Simulation summary

crystal & symmetry & case & theory & remark & result & experiment \\
\hline
cesium potassium mercury arsenide (Cs2K2HgAs2) & R-3m & - & r2SCAN+rVV10 & - & field gradient Vzz (Hg) -68.7 ×10²¹ V/m²; field gradient's asymmetry (Hg) 0.00; quadrupole coupling size (Hg) 643 MHz; highest NQR line (Hg) 322 MHz & - \\
yttrium chromium bromide (YCrBr6) & C2 & - & r2SCAN + spin-orbit coupling & - & magnetic anisotropy constant 0.0081 MJ/m³ & - \\
cesium sodium iridium oxide (Cs3NaIrO4) & C2/c & iridium-193 Mössbauer spectra & r²SCAN & - & quadrupole splitting (Ir) 8.28 mm/s; field gradient Vzz (Ir) 53.7 ×10²¹ V/m²; field gradient's asymmetry (Ir) 0.03 & - \\
manganese palladium boride (Mn5Pd15B) & P4/mmm & - & r2SCAN + spin-orbit coupling & - & magnetic anisotropy constant -0.29 MJ/m³; magnetic anisotropy energy -0.11 meV per magnetic atom & - \\
stephanite (Ag5SbS4) & - & on the r2SCAN structure & G0W0@r2SCAN & - & computed band gap 1.61 eV & band gap = 1.6 eV (stephanite) \\
strontium iridium germanide (SrIrGe) & P4/nmm & - & r2SCAN+rVV10 & - & plasma frequency 2.44 eV; rms Fermi velocity 3.64 ×10⁵ m/s; resistivity times mean free path 31.8 ×10⁻¹⁶ Ω m²; lowest plasma frequency 2.18 eV; highest plasma frequency 2.55 eV; resistivity times mean free path along best axis 30.2 ×10⁻¹⁶ Ω m² & - \\
bixbyite In2O3 & Ia-3 & P_i, in the growth that favours it most & r2SCAN with HSE06 band edges & - & formation energy with Fermi level at valence band top (charge +2) -1.26 eV; formation energy with Fermi level at valence band top (charge +1) 1.24 eV & - \\
rubidium samarium oxide (RbSmO2) & R-3m & Cl_O, in the growth that favours it most & r2SCAN with HSE06 band edges & further charges may be stable & formation energy with Fermi level at valence band top (charge +1) -1.28 eV & - \\
RbAuTe & P63/mmc & - & r2SCAN+rVV10 & - & quadrupole coupling size (Au) 531 MHz; highest NQR line (Au) 265 MHz & - \\
Sc-Au compound Sc2Au & Pnma & gold-197 Mössbauer spectra & r²SCAN & - & quadrupole splitting (Au) 2.71 mm/s; field gradient Vzz (Au) 23.8 ×10²¹ V/m²; field gradient's asymmetry (Au) 0.66 & - \\
hexagonal GaS & - & positive charge carriers (holes) & r2SCAN + spin-orbit coupling & - & Seebeck coefficient at 300 K (doping 1e+21 per cm³) 29 μV/K & - \\
tungsten nickel phosphide (WNiP2) & P6_3/mmc & - & r2SCAN + spin-orbit coupling & The undoped crystal's own electrons and holes change the coefficient by 10 μV/K or more up to 10²¹ per cm³ at 300 K, up to 10²¹ at 600 K and up to 10²¹ at 900 K, and the second set's often at heavier doping and lower temperature too. Those values, of which some even have their sign reversed, hang on the overlap, and on giving electrons and holes the same relaxation time. r2SCAN can close a real gap. HSE06 gives these bands no gap & undoped Seebeck coefficient (a, 300 K) -7 μV/K; undoped Seebeck coefficient (c, 300 K) 8 μV/K & - \\
Nd2Sb & I4/mmm & 121Sb Mössbauer spectrum & r2SCAN+rVV10 & - & quadrupole coupling (Sb) -0.17 mm/s; field gradient Vzz (Sb) 0.39 ×10²¹ V/m²; field gradient's asymmetry (Sb) 0.00 & - \\
barium calcium iridium oxide (Ba3CaIrO6) & R-3c & iridium-193 Mössbauer spectra & r²SCAN & - & quadrupole splitting (Ir) -4.35 mm/s; field gradient Vzz (Ir) -28.2 ×10²¹ V/m²; field gradient's asymmetry (Ir) 0.12 & - \\
gallium nitride (110) [F-43m] with a BST50(100) [I4mm] [perovskite (110)] overlayer & - & - & r2SCAN+rVV10 with HSE06 band edges & - & valence offset (film less substrate) -1.29 eV; conduction offset (film less substrate) -0.99 eV & - \\
V-Cr-Pt compound V3CrPt12 & P4/mmm & - & r2SCAN + spin-orbit coupling & - & orbital moments (spins along [110], Cr) 0.079 μB & - \\
ordered YPt2Ge1.5Si0.5 & P-4m2 & - & r²SCAN & - & field gradient Vzz (Si) -2.12 ×10²¹ V/m² & - \\
BaGeTeO6 & P-6c2 & Ge on Te's site, in the growth that favours it most & r2SCAN with HSE06 band edges & further charges may be stable & formation energy with Fermi level at valence band top (charge +1) 2.44 eV & - \\
ordered YTiGe0.5Si0.5 & P4mm & - & r²SCAN & - & quadrupole coupling size (Ge) 9.30 MHz; highest NQR line (Ge) 1.55 MHz; field gradient Vzz (Si) 0.60 ×10²¹ V/m²; field gradient's asymmetry (Si) 0.00 & - \\
ordered PbZr0.2Ti0.8O3 & Cmm2 & Pb_Zr, in the growth that favours it most & r2SCAN with HSE06 band edges & - & formation energy with Fermi level in mid gap 0.81 eV & - \\
Ti2FeNiIr2Al2 & P-4m2 & - & r²SCAN & - & universal anisotropy index 1.7 & - \\
magnesium manganese selenide (MgMnSe2) & R3m & - & r2SCAN+rVV10 & - & rms displacement along one axis at 0 K (Mg) 0.061 Å; rms displacement along one axis at 0 K (Mn) 0.052 Å; rms displacement along one axis at 0 K (Se) 0.047 Å & - \\
actinium osmium aluminum silicide (AcOsAl4Si2) & P4/mmm & - & r²SCAN & - & field gradient Vzz (Si) 1.64 ×10²¹ V/m² & - \\
SrSO4 & P2_1/c & at 600 K & r²SCAN & - & median free path (heat carriers) 3.7 nm & - \\